First-principles data

film of cubic BaF₂(110) on cubic Y₃Al₅O₁₂(110) by r2SCAN+rVV10 => shortest film–substrate distance 1.78 Å
Al-terminated LiAlO₂(101) with a Sb(0001) overlayer by r2SCAN+rVV10 (remark: this method failed a lab check: a work of adhesion's change between two substrates) => work of separation 0.360 J/m², W_ad (capped at 2γ_metal) 0.357 J/m², contact angle (CA) 79.2 °